{"compound": "ZrTiMoPd(110) surface", "space_group": "No. 216", "system": "9.1 Å thick", "method": "mBEEF", "remark": "doubtful: it includes the strain energy of another functional's geometry", "E_surf [J m⁻²]": 2.0}
{"compound": "BaRh2GeP", "space_group": "I4mm", "system": "(100) surface, 8.0 Å film", "method": "PET-OMat-S (machine-learned potential)", "E_surf [J m⁻²]": 1.0}
{"compound": "Li2IrSi3", "space_group": "P63/mmc", "system": "(10-10) surface, 12.9 Å film", "method": "HSE12", "remark": "doubtful: it includes the strain energy of another functional's geometry", "E_surf [J m⁻²]": 1.0}
{"compound": "TiAlN(100) surface", "space_group": "No. 119", "system": "6.2 Å thick", "method": "HSE06 hybrid DFT", "remark": "doubtful: it includes the strain energy of another functional's geometry", "E_surf [J m⁻²]": 1.1}
{"compound": "Ba2CaRuO6", "space_group": "Fm-3m", "system": "(110) surface, 11.7 Å film", "method": "vdW-DF2", "remark": "not the ground state; doubtful: it includes the strain energy of another functional's geometry", "E_surf [J m⁻²]": 1.2}
{"compound": "Zr8Cu(100) surface", "space_group": "No. 139", "system": "4.7 Å thick", "method": "EAM (force field)", "E_surf [J m⁻²]": 1.5}
{"compound": "Ti4Fe(100) surface", "space_group": "No. 87", "system": "7.1 Å thick", "method": "HISS", "remark": "doubtful: it includes the strain energy of another functional's geometry", "E_surf [J m⁻²]": 2.9}
{"compound": "Ag7Al3(110) surface", "space_group": "No. 25", "system": "9.4 Å thick", "method": "EAM (force field)", "E_surf [J m⁻²]": 0.9}
{"compound": "VCr(010) surface", "space_group": "No. 65", "system": "10.4 Å thick", "method": "PET-MAD-S 1.6 (machine-learned potential)", "E_surf [J m⁻²]": 3.2}
{"compound": "Rb(001) surface", "space_group": "No. 139", "system": "16.0 Å thick", "method": "HISS", "remark": "doubtful: it includes the strain energy of another functional's geometry", "E_surf [J m⁻²]": 0.1}
{"compound": "La3Cu2Zn7", "space_group": "C2/m", "system": "(100) surface, 4.4 Å film", "method": "HSE12s", "remark": "doubtful: it includes the strain energy of another functional's geometry", "E_surf [J m⁻²]": 1.0}
{"compound": "RuCo2Ni3Al6(100) surface", "space_group": "No. 10", "system": "6.0 Å thick", "method": "r2SCAN meta-GGA", "remark": "doubtful: the cell isn't fully relaxed", "E_surf [J m⁻²]": 2.2}
{"compound": "YCu4P2(001) surface", "space_group": "No. 136", "system": "3.7 Å thick", "method": "HSE06 hybrid DFT", "remark": "doubtful: it includes the strain energy of another functional's geometry", "E_surf [J m⁻²]": 1.3}
{"compound": "YMn4Si2", "space_group": "Cmmm", "system": "(100) surface, 9.6 Å film", "method": "SevenNet-l3i5 (machine-learned potential)", "E_surf [J m⁻²]": 1.9}
{"compound": "ε-FeSi-type NiSi(001) surface", "system": "6.7 Å thick", "method": "BLYP", "remark": "doubtful: it includes the strain energy of another functional's geometry", "E_surf [J m⁻²]": 0.1}
{"compound": "TaW6(100) surface", "space_group": "No. 139", "system": "6.3 Å thick", "method": "DFT (PBEsol)", "E_surf [J m⁻²]": 4.3}
{"compound": "SrCuInSe3(010) surface", "space_group": "No. 11", "system": "10.1 Å thick", "method": "rMS-RPBEl", "remark": "doubtful: it includes the strain energy of another functional's geometry", "E_surf [J m⁻²]": 0.3}
{"compound": "ordered In0.6Ga0.4P0.2Sb0.8(11-20) surface", "space_group": "No. 160", "system": "8.8 Å thick", "method": "r2SCAN meta-GGA", "E_surf [J m⁻²]": 0.4}
{"compound": "VS(110) surface", "space_group": "No. 62", "system": "8.3 Å thick", "method": "HSE06 hybrid DFT", "remark": "doubtful: it includes the strain energy of another functional's geometry", "E_surf [J m⁻²]": 1.5}
{"compound": "CaMg5Y4(101) surface", "space_group": "No. 123", "system": "11.1 Å thick", "method": "r2SCAN+D3(BJ)", "E_surf [J m⁻²]": 1.2}
{"compound": "SrMg2Ag2Sn2(10-10) surface", "space_group": "No. 166", "system": "5.4 Å thick", "method": "r2SCAN meta-GGA", "E_surf [J m⁻²]": 0.9}
{"compound": "Sr3RhN3(0001) surface", "space_group": "No. 176", "system": "10.5 Å thick", "method": "r2SCAN meta-GGA", "E_surf [J m⁻²]": 0.8}
{"compound": "C14 TiCr2(10-10) surface", "system": "4.2 Å thick", "method": "HSE06 hybrid DFT", "remark": "doubtful: it includes the strain energy of another functional's geometry", "E_surf [J m⁻²]": 3.1}
{"compound": "In2GaP2Sb(010) surface", "space_group": "No. 44", "system": "6.3 Å thick", "method": "r2SCAN+D3(BJ)", "E_surf [J m⁻²]": 0.9}
{"compound": "Sc5Si3(101) surface", "space_group": "No. 140", "system": "9.5 Å thick", "method": "MACE-MPA-0 (machine-learned potential)", "E_surf [J m⁻²]": 1.2}
{"compound": "Fe2Rh6B", "space_group": "Fm-3m", "system": "(111) surface, 17.9 Å film", "method": "HSE06 hybrid DFT", "remark": "doubtful: it includes the strain energy of another functional's geometry", "E_surf [J m⁻²]": 2.1}
{"compound": "V10Mo(100) surface", "space_group": "No. 12", "system": "15.9 Å thick", "method": "DFT-LDA", "remark": "doubtful: it includes the strain energy of another functional's geometry", "E_surf [J m⁻²]": 3.1}
{"compound": "Rb2KOCl(100) surface", "space_group": "No. 63", "system": "8.2 Å thick", "method": "SevenNet-l3i5 (machine-learned potential)", "E_surf [J m⁻²]": 0.2}
{"compound": "L21 DyAu2In(110) surface", "system": "9.8 Å thick", "method": "SevenNet-l3i5 (machine-learned potential)", "E_surf [J m⁻²]": 0.6}
{"compound": "Pd2Cu7(11-20) surface", "space_group": "No. 162", "system": "9.0 Å thick", "method": "HSE06 hybrid DFT", "remark": "doubtful: it includes the strain energy of another functional's geometry", "E_surf [J m⁻²]": 1.4}
{"compound": "CaRuIrSi2", "space_group": "I-4m2", "system": "(100) surface, 6.2 Å film", "method": "rev-vdW-DF2", "remark": "doubtful: it includes the strain energy of another functional's geometry", "E_surf [J m⁻²]": 2.1}
{"compound": "SrLa4Te5(100) surface", "space_group": "No. 139", "system": "6.8 Å thick", "method": "HSEsol", "remark": "doubtful: it includes the strain energy of another functional's geometry", "E_surf [J m⁻²]": 0.8}